When rhombohedral Sr3As4O12Br2 [R-3, #148] is calculated with r²SCAN+rVV10, the net magnetization is 0.0 μ_B/atom.
When monoclinic MoBaS3 [P2_1/m, #11] is calculated with r²SCAN, the net magnetization is 0.0 μ_B/atom.
We ran r²SCAN on hexagonal GaRu3Mn3Ge [P-6m2, #187] and found that its net magnetization is 0.0 μ_B/atom.
We ran r²SCAN+U+rVV10 on rhombohedral NbNiF8 [R3, #146] (remark: the magnetic order is undecided) and found that its net magnetization is 0.2 μ_B/atom.